[LAK on r²SCAN geometries] low-density a-InGaZnO4 model with ρ = 5.24 g·cm⁻³, O atom (bonded to 1 In and 2 Zn; 3.67 Å from the defect) at interstitial H (charge +1; as a hydroxyl; nearest metals Zn at 2.4 Å, Zn at 2.5 Å, In at 2.7 Å, Ga at 3.5 Å and In at 3.6 Å) (remark: such values missed their lab check; a learned potential made the glass): ¹⁷O quadrupolar coupling constant C_Q = 3.89 MHz